Computed values

formula; space group; system; theory; remark; formation energy E_f [eV]
rubidium hydrosulfide; #63; neutral Rb vacancy (V_Rb), 24-atom cell, from the pure elements; optB88-vdW; doubtful: it includes the strain energy of another functional's geometry; 4.05
Sc6BiO12; R-3; neutral Bi interstitial, 38-atom cell, from the pure elements; rev-vdW-DF2; doubtful: it includes the strain energy of another functional's geometry; 0.63
Pt3In; C2/m; neutral H interstitial, 32-atom cell, In-rich; BLYP; doubtful: it includes the strain energy of another functional's geometry; 0.75
yttrium fluoroselenide; #129; neutral Se vacancy (V_Se), 24-atom cell, from the pure elements; r2SCAN+rVV10; -; 4.50